First-principles data

Ag2O3 (Fdd2), +1% biaxial strain in the (100) plane | DFT-PBEsol | directionally averaged hole effective mass (harmonic mean) 2.858 m0 | strain-induced change in total energy 1.014 meV/atom | average in-plane stress (tensile positive) 1.602 GPa
C2H2N6O4 (P21/c), under an applied pressure of 2 GPa | rVV10 (remark: doubtful: two programs disagree under rVV10) | directionally averaged hole effective mass (harmonic mean) 5.211 m0
SnZrSr2O6 (Fm-3m) | DFT-PBEsol (remark: doubtful) | directionally averaged hole effective mass (harmonic mean) 1.194 m0
GeI3F (Pnma), under an applied pressure of 4.5 GPa | rVV10 | directionally averaged hole effective mass (harmonic mean) 0.630 m0
ordered BeAl0.5Ga0.5SiAs3 (P1) | DFT (r2SCAN) | directionally averaged hole effective mass (harmonic mean) 0.281 m0
CH3SiNO (Pnma) | rVV10 | directionally averaged hole effective mass (harmonic mean) 2.501 m0
C4H5ClN2O4 (P21/c), under an applied pressure of 4.5 GPa | DFT (LDA) (remark: doubtful) | directionally averaged hole effective mass (harmonic mean) 6.011 m0
cadmium tellurate (CdTeO4) (Pmn21) | DFT-PBEsol (remark: doubtful) | directionally averaged hole effective mass (harmonic mean) 2.119 m0
PdGeS2Se (C2/m) | rev-vdW-DF2 | directionally averaged hole effective mass (harmonic mean) 1.252 m0
calcium molybdate (CaMoO4) (I41/a), under an applied pressure of 16 GPa | DFT-PBEsol (remark: doubtful) | directionally averaged hole effective mass (harmonic mean) 2.543 m0
InCuBr4 (I-4) | r²SCAN-L (remark: doubtful: it relaxed to a cell whose proportions differ from the given one's by over 8%) | directionally averaged hole effective mass (harmonic mean) 2.447 m0
AgTeO3 (P21/m) | DFT (r2SCAN) | directionally averaged hole effective mass (harmonic mean) 2.548 m0